Simulation summary

Q: What does PBEsol on HSE06 geometries give for a V_O-Y_Hf pair in HfZrO₄ (space group Pc, No. 7) (polar orthorhombic phase, Hf and Zr in alternate (001) planes, charge 0, spin 1/2, on the O site with 2 Hf and 1 Zr at a mean 2.11 Å, about C1 symmetry, nucleus: Zr with 6 O at 2.03 to 2.22 Å, with the most spin) (remark: the isotropic part lacks core polarization)?
A: The axial hyperfine parameter b of ⁹¹Zr (defined by A∥ = a + 2b) is -12.7 MHz.